Simulation summary

* reduced-density amorphous InGaZnO$_4$ (ρ = 5.53 g cm⁻³), H atom (neighbours Zn at 1.63 Å (which has 3 O), In at 1.89 Å (4 O); nearest O at 2.73 and 2.77 Å) at an O vacancy holding two H (charge 0; as two H on metals; the missing O was bonded to 1 In, 1 Ga and 1 Zn; nearest metals Zn at 2.6 Å, In at 2.6 Å, Ga at 2.7 Å, Zn at 2.9 Å and Zn at 3.2 Å): r2SCAN meta-GGA (remark: such values missed their lab check, which had only other elements; a learned potential made the glass) ²H quadrupole coupling constant C_Q 0.082 MHz, asymmetry η$_Q$ of the quadrupole coupling tensor 0.12
* alpha-quartz silicon dioxide (space group #154), B atom occupying a Si lattice site, charge -1, C2 symmetry, local vibrational mode: the highest of 2, in a phonon gap: HSE06 at r2SCAN's lattice (remark: its lab check passed, but had no case like this; may lie within the host's longitudinal optical band) harmonic wavenumber ν̃ 925 1/cm